Computed values

Calculations on Mg on Ga's site in alpha-Ga2O3 (R-3c) (charge -1, no free-carrier scattering, 1e20 defects/cm³, averaged over directions) with HSE06 (partly with r²SCAN force constants) + T-matrix and Boltzmann transport (remark: the same calculation in r2SCAN missed its lab check on dopants that give free carriers; the defect's scattering is probably a little low) yield a phonon thermal conductivity at 300 K with defect-induced force-constant changes but no mass difference of 14.5 W/m-K.